With r2SCAN, we obtain for Ba2Pd3Ga5 (space group Ibam) a plasma frequency of 2.86 eV, a v_F,rms of 4.03 ×10⁵ m/s, a λ × ρ_0 of 26.4 ×10⁻¹⁶ Ω m², a minimum plasma frequency of 2.14 eV, a largest principal value of ω_p of 3.49 eV and a figure of merit ρλ along the optimal transport axis of 18.0 ×10⁻¹⁶ Ω m². With r²SCAN+rVV10, we obtain for Li2O2Br2 (space group C2/m) a mean Bader effective charge Q_B of Li of 0.91 e, a mean Bader effective charge Q_B of Br of -0.88 e and a mean Bader effective charge Q_B of O of -0.03 e. With r2SCAN, we obtain for Bi2Sc6SbSe3 (space group C2/m) (remark: metallic, and in good metals electrons carry most of the heat) a ratio of bulk modulus to shear modulus of 1.64, a longitudinal speed of sound of 4.66 km/s, a transverse wave speed c_T of 2.70 km/s, a mean sound velocity v_m of 3.00 km/s, a θ_D of 312 K and a lower limit of lattice thermal conductivity of 0.69 W/(m·K). Calculations on RuTiSr4O8 (space group Cmmm) with r2SCAN yield a m_h* along a of 1.2 m_e and a hole effective mass along c of 1.3 m_e. With r²SCAN+U, we obtain for UK2Cl6 (space group P-1) an energy above hull (E_hull) of 9 meV atom⁻¹ and a mass density of 3.01 g/cm^3. With r2SCAN, we obtain for RhNi3Zr4 (space group Pmm2) a smallest nickel–nickel separation d_min of 2.62 angstrom, a closest Zr–Ni contact distance of 2.68 angstrom and a closest Zr–Rh contact distance of 2.69 angstrom. Calculations on IrRhP (space group F-43m) with r2SCAN yield a Rh 4d projected DOS at the Fermi level (states/eV per Rh atom) of 0.28, an Ir 5d projected DOS at the Fermi level (states/eV per Ir atom) of 0.31 and a P 3p projected DOS at the Fermi level (states/eV per P atom) of 0.11. With r²SCAN+U, we obtain for CoCa2SbO6 (space group P21/c) an electron mass parallel to the b-axis of 15 m_e, a conduction-band effective mass at 8° from the a axis of 16 m_e and an electron effective mass at 8° from the normal to the ab plane of 24 m_e. Calculations on Sn2NiLa3 (space group Pnma) with r2SCAN yield a La 5d projected DOS at the Fermi level (states/eV per La atom) of 0.40, a La 4f projected DOS at the Fermi level (states/eV per La atom) of 0.040, a Ni 3d projected DOS at the Fermi level (states/eV per Ni atom) of 0.22, a Sn 5s projected DOS at the Fermi level (states/eV per Sn atom) of 0.006 and a Sn 5p projected DOS at the Fermi level (states/eV per Sn atom) of 0.20. With r²SCAN+rVV10, we obtain for C19H16O2 (space group P-1) a closest C–H contact distance of 1.08 angstrom, a closest C–O contact distance of 1.21 angstrom and a smallest carbon–carbon separation d_min of 1.35 angstrom. Calculations on PdCu5Y2Ba4O14 (space group Fmmm) with r²SCAN+U yield a plasma frequency of 1.16 eV, a v_F,rms of 2.08 ×10⁵ m/s, a λ × ρ_0 of 95.1 ×10⁻¹⁶ Ω m², a minimum plasma frequency of 0.22 eV, a largest principal value of ω_p of 1.79 eV and a figure of merit ρλ along the optimal transport axis of 48.3 ×10⁻¹⁶ Ω m². Calculations on Sr2IrAgN (space group P4/mmm) with r2SCAN yield a closest Ir–N contact distance of 1.89 angstrom, a closest Sr–N contact distance of 2.72 angstrom and a closest Sr–Ag contact distance of 3.31 angstrom. Calculations on NpLi4O5 (space group I4/m) with r2SCAN yield a ratio of bulk modulus to shear modulus of 1.54, a longitudinal speed of sound of 5.38 km/s, a transverse wave speed c_T of 3.18 km/s, a mean sound velocity v_m of 3.52 km/s, a θ_D of 490 K and a lower limit of lattice thermal conductivity of 1.4 W/(m·K). Calculations on RhNiNb2 (space group I4/mmm) with r2SCAN yield an average Bader volume of Nb of 13.8 Å3, an average Bader volume of Ni of 13.7 Å3 and an average Bader volume of Rh of 18.1 Å3. Calculations on In2Ni8P (space group P4/mmm) with r2SCAN yield an interband contribution to ε_2 at 0.5 eV of 70, an interband contribution to ε_2 at 0.75 eV of 80, an interband contribution to ε_2 at 1 eV of 66, an interband contribution to ε_2 at 1.25 eV of 46, an interband contribution to ε_2 at 1.5 eV of 32 and an interband contribution to ε_2 at 2 eV of 17. With r2SCAN, we obtain for Ce2PS (space group I41/amd) a Ce 5d projected DOS at the Fermi level (states/eV per Ce atom) of 0.51, a Ce 4f projected DOS at the Fermi level (states/eV per Ce atom) of 0.45, a P 3p projected DOS at the Fermi level (states/eV per P atom) of 0.057 and a S 3p projected DOS at the Fermi level (states/eV per S atom) of 0.030.